Calculated properties

Fe$_{2}$GeN$_{3}$ (Cmc2$_{1}$, no. 36)
functional: r2SCAN
magnetic moment: 0.0 μB/atom